Computed values

## Co-Ag-Ru compound CoAgRu (No. 10)
DFT-HSE06 results
density of states within about 0.4 eV of the Fermi level: 0.461 states/eV per atom
spin polarisation near the Fermi level: -26.54 %
largest spin moment on one atom: 2.364 μB

## YInCu2Sn2S6 (C2)
DFT-PBEsol results
volume: 20 Å³ per atom

## Mn₈Fe₃NiAs₄ (manganese iron nickel arsenide) (No. 215)
PET-OMat-S (machine-learned potential) results
volume: 12 Å³ per atom

## Cr-Ru-Pt compound CrRu₂Pt₃ (No. 38)
DFT-r2SCAN results
density: 16.53 g/cm³
mean distance to the nearest neighbour: 2.665 Å
lattice constant a: 4.357 Å
lattice constant b: 8.161 Å
lattice constant c: 4.742 Å
mean distance from Ru to its 12 nearest neighbours: 2.705 Å

## Hf₂TiN₂O₃ (No. 38), neutral V_Hf (site 1 of 3), 48-atom host supercell
HISS results
theoretical widest gap near the Fermi level: 2.846 eV
theoretical gap between filled and empty levels: 2.846 eV
net spin moment of the cell: 4 μB
largest spin moment on one atom: 1.553 μB

## TaCuZn2 (P4mm), In substituting for Zn (next to 4 Ta and 8 Zn), 1 in 16
DFT-HSE06 results
density of states within about 0.4 eV of the Fermi level: 0.302 states/eV per atom

## La-Pd compound La₃Pd (No. 62), (100) face, 7.2 Å thick film
DFT-HSE06 results
work function: 2.8 eV

## NbVO₅ (niobium vanadium oxide) (No. 5)
DFT-HSE06 results
theoretical widest gap near the Fermi level: 3.179 eV
theoretical gap between filled and empty levels: 3.179 eV

## Mg2Ge3O8 (P63mc), neutral Mg vacancy (6-fold site), 26-atom cell
revTPSS results
net spin moment of the cell: 2 μB
largest spin moment on one atom: 0.319 μB

## W-Ru-Ni compound WRuNi₂ (No. 123)
N12 results
density of states within about 0.4 eV of the Fermi level: 0.735 states/eV per atom

## Ta₂WGe₃Si₃ (No. 5), (001) face, 6.6 Å thick film
r2SCAN+D3(BJ) results
work function: 4.1 eV

## ZrS2 (C2/m), Se substituting for S (site 2 of 3), 16.7% Se
DFT-HSE06 results
theoretical widest gap near the Fermi level: 1.591 eV
theoretical gap between filled and empty levels: 1.591 eV
experimental value: undoped ZrS2 (phase not stated): band gap = 1.68 eV (single crystal, 298 K, indirect, E perpendicular to c, optical transmission)